Simulation summary

Q: What does r²SCAN+rVV10 with HSE06 band edges give for interstitial Al in zinc-blende InP (space group F-43m)?
A: The (2+/3+) level relative to the valence band maximum is 0.71 eV, the (2+/3+) level's depth below the conduction band minimum is 0.71 eV, the (+/2+) level relative to the valence band maximum is 1.10 eV, the (+/2+) level's depth below the conduction band minimum is 0.31 eV, the (0/+) level relative to the valence band maximum is 1.41 eV and the (0/+) level's depth below the conduction band minimum is 0.01 eV.

Task: estimate the r2SCAN result for the (010) surface of monoclinic magnesium perchlorate (Mg(ClO4)2) (space group No. 14) (top layer O, then Cl and O).
Answer: surface energy 0.27 J m⁻²